{"formula": "(010)-oriented monoclinic As1 B3 N1 P1 surface", "sg": "Cm", "case": "4.4 Å thin film", "xc": "PBEsol", "conduction band minimum below the vacuum level [eV]": 4.97}